{"compound": "tetragonal SrCaIr2Si2", "space_group": "P4mm", "system": "193Ir Mössbauer resonance", "method": "r2SCAN meta-GGA", "Ir IS vs. Ir metal [mm/s]": -0.05}
{"compound": "Ti5IrPt4", "space_group": "P4/mmm", "system": "193Ir Mössbauer spectrum", "method": "r2SCAN meta-GGA", "Ir IS vs. Ir metal [mm/s]": 1.47}
{"compound": "hexagonal La7Ir3", "space_group": "P6_3mc", "system": "193Ir Mössbauer resonance", "method": "r2SCAN meta-GGA", "Ir IS vs. Ir metal [mm/s]": 2.83}
{"compound": "CaTaIr", "space_group": "P4/nmm", "system": "193Ir Mössbauer spectrum", "method": "r2SCAN meta-GGA", "Ir IS vs. Ir metal [mm/s]": 2.77}
{"compound": "tetragonal SrMg8Ir4", "space_group": "I4/mmm", "system": "193Ir Mössbauer resonance", "method": "r2SCAN meta-GGA", "Ir IS vs. Ir metal [mm/s]": 0.45}
{"compound": "MoRh2Ir", "space_group": "Amm2", "system": "193Ir Mössbauer spectrum", "method": "r2SCAN meta-GGA", "Ir IS vs. Ir metal [mm/s]": 0.90}
{"compound": "hexagonal Zr3NiIr2Al3", "space_group": "P-62m", "system": "193Ir Mössbauer resonance", "method": "r2SCAN meta-GGA", "Ir IS vs. Ir metal [mm/s]": 1.92}
{"compound": "tetragonal Co2IrGa3", "space_group": "P4/mmm", "system": "193Ir Mössbauer resonance", "method": "r2SCAN meta-GGA", "Ir IS vs. Ir metal [mm/s]": -1.06}